Compound & Case & Theory & Remark & Result \\
\hline
F-terminated amorphous HfO2 (6.7 F nm⁻²) & reaction F* + Hf(MeCp)2Me(OMe) → OMe* + Hf(MeCp)2MeF (Hf(MeCp)2Me(OMe) = methoxo(methyl)bis(methylcyclopentadienyl)hafnium), 1.19 nm² cell, gas at 10 Pa & transition-state theory on ωB97M-V//r2SCAN+rVV10 & r2SCAN+rVV10 missed its lab check on sticking probabilities; one patch of a glass that a learned potential made; the saddle may be that of another motion; the slab has a lower form & Arrhenius activation energy of the reaction from the adsorbed state (250 °C) 0.96 eV; log10 of the rate constant of the reaction from the adsorbed state in s⁻¹ (250 °C) 3.0; log10 of the reverse rate constant in s⁻¹ (250 °C) 7.9; log10 of the reaction probability per collision (250 °C) 0.0 \\
clean TiN(100) surface & reaction [C7H8N]* + Ru(EtCp)2 → EtCp* + [C7H8N]Ru(EtCp) (Ru(EtCp)2 = bis(ethylcyclopentadienyl)ruthenium) at a full inhibitor layer of p-toluidine (bound by toluidine → C7H8N* + ½ H2; 5.6 per nm²), 1.78 nm² cell, gas at 10 Pa & transition-state theory on rev-vdW-DF2//r2SCAN+rVV10 & not checked against measurements; a surface atom is drawn up, over an unknown barrier; an inhibitor lifts off the surface, over an unknown barrier; from a constrained structure, not a true saddle; its electronic state is in doubt; the final products' energy is unknown; with estimated vibrations & log10 of the net rate per site in s⁻¹, ignoring competing reactions (150 °C) -97.9; log10 of the net rate per site in s⁻¹, ignoring competing reactions (250 °C) -79.4; log10 of the net rate per site in s⁻¹, ignoring competing reactions (350 °C) -66.7 \\
a-SiO2 with a surface OH coverage of 4.1 per nm² & reaction O-[C3H9Si]* + GaCl3 → O-GaCl2* + [C3H9Si]Cl at a full inhibitor layer of (dimethylamino)trimethylsilane (bound by SiMe3(NMe2) + H* → SiC3H9* + C2H7N; 2.8 per nm²), 1.45 nm² cell, gas at 10 Pa & transition-state theory on HSE06-D3(BJ)//r2SCAN+rVV10 & not checked against measurements; one patch of a glass that a learned potential made; the slab has a lower form; with estimated vibrations & log10 of the rate constant of the reaction from the adsorbed state in s⁻¹ (250 °C) -3.6 \\